First-principles data

* wurtzite AlN (space group P6₃mc), pair made of a substitutional Ge impurity at the Al site and a substitutional O impurity at the N site (Ge_Al–O_N), charge +1, spin 1/2, about Cs symmetry, nucleus: Al with 4 N at 1.87 to 1.90 Å, 3.09 Å from the atom with the most spin, mean of 2 alike: HSE06 (remark: this charge is never the stable one; the isotropic part lacks core polarization) isotropic ²⁷Al hyperfine coupling a 21.0 MHz, axial ²⁷Al hyperfine coupling b (A∥ = a + 2b) 1.56 MHz